Simulation summary

Crystal, Symmetry, System, Functional, Result
GePSe, Pnna, (001) surface, r²SCAN+rVV10, surface energy 0.15 J/m^2
BaZnO2, "P3121, trigonal", -, B3LYP, computed smallest direct gap 4.19 eV; computed Eg (with SOC) 4.17 eV; ρ 5.59 g/cm3; energy relative to competing phases -17 meV per atom
Sr16Cu8O23, "P-1, triclinic", -, r²SCAN+U, maximum magnetic moment on an individual atom 0.54 μB; magnetisation μ0M 0.00 T; energy gain of the FM state over the most stable alternative spin configuration -132 meV per magnetic atom
ZrAl3-type Pd3In, I4/mmm, (116) surface, DFT-r2SCAN, surface energy 1.47 J/m^2
PdAg7, "Fm-3m, cubic", -, "r²SCAN, with independent particles", "film extinction coefficient at 365 nm 1.86; n (film, λ = 365 nm) 1.22"
FeZrSbO6, "P312, trigonal", -, r²SCAN+U, cell volume per atom 11.6 Å³ per atom
Ti2AlGe3(1 1 5), "Amm2, orthorhombic", -, r²SCAN+rVV10, surface energy 1.65 J/m^2
Mg2CdS3, "Fdd2, orthorhombic", -, DFT-r2SCAN, incompressibility 60 GPa
LiCaAs, Pnma, -, DFT-r2SCAN, ε_elec from r2SCAN 7.87
rock-salt CaO, -, temperature: 600, DFT-HSE06, HSE06 κph(600 K) along the crystallographic c axis from the Peierls–Boltzmann equation 11.25 W m-1 K-1
Y4HfN5, "I4, tetragonal", -, DFT-r2SCAN, cell volume per atom 13.9 Å³ per atom
α-WB(0 0 1), "I41/amd, tetragonal", -, DFT-PBEsol, surface energy 3.04 J/m^2
Na2Y2B2TeO10, "P21/c, monoclinic", -, BSE on r²SCAN, linear dichroism in O K-edge XAS 3.81 Mb; Bethe-Salpeter exciton binding energy Eb of the first O 1s absorption peak 2.3 eV
Hf4C3N, "R-3m, rhombohedral", -, "Ziman's formula (on r²SCAN's electron-phonon coupling, with PBEsol's spin-orbit correction)", r2SCAN phonon-limited temperature coefficient of resistivity α at room temperature with any correction for spin-orbit coupling 0.489 % per K
BiZrO4, "P-1, triclinic", -, harmonic phonons in HSE06 (as a correction to r²SCAN's), average phonon frequency (HSE06) 329 cm^-1; zero-point vibrational energy calculated with HSE06 61.2 meV per atom; HSE06 frequency of the lowest cell-doubling zone-boundary mode (imaginary modes shown as negative) 37 cm^-1; maximum phonon frequency (HSE06) 748 cm^-1
orthorhombic LaLuO3(1 1 0), -, -, DFT-r2SCAN, surface energy 1.44 J/m^2